First-principles data

compound  case  theory  remark  thermochemical threshold at 0 K [eV]
the gas-phase dissociative ionization e⁻ + InHFCl → InHCl⁺ + F + 2 e⁻  -  r²SCAN-D4//ωB97X-D3(BJ)  not checked against measurements  12.23
gas-phase dissociative electron attachment e⁻ + FNO2 → FNO⁻ (much stretched) + O  -  ωB97M-V//ωB97X-D3(BJ)  not checked against measurements  1.64
gas-phase dissociative ionization e⁻ + MoO(acac) → Mo(acac)⁺ + O + 2 e⁻  acac: acetylacetonato  B2GP-PLYP-D3(BJ)//ωB97X-D3(BJ)  not checked against measurements; a ground state's spin is unsure  12.74
gas-phase DEA pathway of GeCl₄(NH₃) with GeCl₄⁻ as the ionic fragment and NH₃ as the neutral fragment  -  ωB97M-V//ωB97X-D3(BJ)  not checked against measurements  -1.79
the gas-phase dissociative ionization e⁻ + Ru(EtCp)(CO)2 → Ru(CO)2 + EtCp⁺ + 2 e⁻  -  B2GP-PLYP-D3(BJ)//ωB97X-D3(BJ)  not checked against measurements; a ground state's spin is unsure  12.02
gas-phase dissociative electron attachment e⁻ + GaCl2(SMe) → GaCl(SMe)⁻ + Cl  -  r²SCAN-D4//ωB97X-D3(BJ)  not checked against measurements  1.73
gas-phase dissociative electron attachment e⁻ + FeCp(OH) → Fe(OH)⁻ + Cp  -  ωB97M-V//ωB97X-D3(BJ)  not checked against measurements  2.43
gas-phase dissociative electron attachment e⁻ + GeEtCl2 → GeCl2⁻ + C2H5  -  ωB97M-V//ωB97X-D3(BJ)  not checked against measurements  -0.31